LaNiSi (I41md); r²SCAN+rVV10; DOS within ~0.2 eV of EF 0.727 states/eV per atom
WMoCo2Al4 (Pmm2, no. 25); WC (remark: not the ground state); DOS within ~0.2 eV of EF 0.812 states/eV per atom; near-EF spin polarization 6.08 %; maximum local spin moment 0.856 Bohr magnetons
MgAuAl (F-43m, no. 216), cell parameters taken from LuAuAl; PBE; DOS within ~0.2 eV of EF 0.446 states/eV per atom; Fermi velocity averaged over the Fermi surface 9.504 10⁵ m/s
Fe (Fm-3m, no. 225); PBE (remark: doubtful); DOS within ~0.2 eV of EF 1.610 states/eV per atom; Fermi velocity averaged over the Fermi surface 3.754 10⁵ m/s
Mg2MoN2F (P-6m2, no. 187); PBEsol; DOS within ~0.2 eV of EF 0.333 states/eV per atom
Cu3AsSe4 (I-42m), -1.5% uniaxial strain along [001]; r2SCAN; DOS within ~0.2 eV of EF 0.281 states/eV per atom
HfWTi2Si4 (Pm, no. 6), -0.8% strain applied along the [100] axis; AM05; DOS within ~0.2 eV of EF 0.577 states/eV per atom
HfZr2N3 (I4/mmm, no. 139); WC; DOS within ~0.2 eV of EF 0.317 states/eV per atom